DFT results

crystal & case & functional & remark & result \\
\hline
an O vacancy with added H and OH near the interface of SiO2 on Si0.5Ge0.5(001) strained to Si & 0.3 Å into the Si0.5Ge0.5 from interface 1 & HISS & one site in one model; a lower structure may be missing; not checked against measurements & passivation reaction energy (negative if exothermic) exchanging atoms with H2 molecules and O2 molecules (Fermi level at mid-gap of Si0.5Ge0.5) -4.17 eV; passivation reaction energy (negative if exothermic) from H2O (Fermi level at mid-gap of Si0.5Ge0.5) -1.41 eV \\
O vacancy with added H and OH near the interface of SiO2 on Si(001) (model 3) & distance from interface 1 into the amorphous SiO$_2$: 5.6 Å & HSE & one site in one model; a lower structure may be missing; not checked against measurements & passivation reaction energy (negative if exothermic) exchanging atoms with H2 molecules and O2 molecules (Fermi level at mid-gap of Si) -4.84 eV; passivation reaction energy (negative if exothermic) from H2O (Fermi level at mid-gap of Si) -2.22 eV \\